DFT results

We ran RPBE//rev-vdW-DF2 on C₂H₂* on TiSi₂(131) (C54 phase, Si/Ti termination, cell with a < b < c) (remark: the same calculation in rev-vdW-DF2 missed its lab check on binding energies) and found that its harmonic-oscillator adsorption free energy at 10 Pa, 200 °C is -0.96 eV, its harmonic-oscillator adsorption free energy at 10 Pa, 300 °C is -0.69 eV and its harmonic-oscillator adsorption free energy at 10 Pa, 400 °C is -0.43 eV.